First-principles data

Within DFT (r2SCAN), rhombohedral Bi₅InAu₆ (space group #155) is found to have a mass density of 12.87 g cm⁻³, an avg. NN distance r_NN of 2.862 angstrom, a lattice parameter a of 7.902 angstrom, a c of 16.75 angstrom, a mean separation ⟨d⟩ between bismuth and its 6 closest neighbors of 2.999 angstrom and a mean separation ⟨d⟩ between indium and its 6 closest neighbors of 2.898 angstrom. Within DFT (r2SCAN), the (010) surface of MgCd4Se5 (space group Cm) (8.6 Å film) is found to have a surface energy σ of 0.39 J/m2. FrAt (space group Pm-3m) was studied in LAK (remark: doubtful: it includes the strain energy of another functional's geometry), where its formation energy per atom equals -1.69 eV per atom. Within GAM, rhombohedral ZnMg₃Ge₂O₈ (space group #166) (remark: doubtful: it includes the strain energy of another functional's geometry) is found to have a mixing energy relative to Mg₂GeO₄ and Zn₂GeO₄ in the Fd-3m structure of -1.827 meV per atom. Within WC, hexagonal Ga₃ZnY₃Ge₂ (space group #189) is found to have a calculated VBM–CBM gap of 0.00 eV. Within hybrid DFT (HSE06), a neutral Te vacancy (next to 3 Mo) in WMo3S2Te6 (space group Imm2) (24-atom cell, from the pure elements) (remark: doubtful: it includes the strain energy of another functional's geometry) is found to have an E_form of 2.71 eV. A neutral Se vacancy (next to 2 Mn and 1 Sn) in monoclinic SnMnSe₄ (space group #12) (periodic cell with 36 atoms) was studied in rVV10, where its DOS near E_F (about ±0.4 eV) equals 0.388 states/eV per atom, its near-E_F spin polarization equals 1.72 %, its net spin magnetisation per cell equals 17.27 μB and its largest local spin magnetic moment μ_spin equals 3.221 μB. A neutral Pb vacancy (next to 1 S, 4 Se and 1 Te) in Pb4S2SeTe (space group Pm) (32-atom cell) was studied in DFT (r2SCAN), where its calculated largest E_g near the Fermi energy equals 0.659 eV and its calculated energy gap between occupied and unoccupied states equals 0.000 eV. The (001) surface of Ni2Al5 (space group C2/c) (6.6 Å film) was studied in hybrid DFT (HSE06), where its calculated VBM–CBM gap equals 0.00 eV. A substitutional Ga impurity at the Hf site in 1T-HfSe₂ (x_Ga = 11.1%) was studied in DFT-PBEsol, where its calculated energy gap between occupied and unoccupied states equals 0.000 eV. Within DFT (r2SCAN), a substitutional Si impurity at the Al site in full-Heusler AlFeCo₂ (1-in-8 replacement) (remark: doubtful) is found to have a DOS near E_F (about ±0.4 eV) of 0.283 states/eV per atom and a near-E_F spin polarization of 26.90 %. Within hybrid DFT (HSE06), trigonal MoW₂Ta₃ (space group #156) is found to have a DOS near E_F (about ±0.4 eV) of 0.636 states/eV per atom.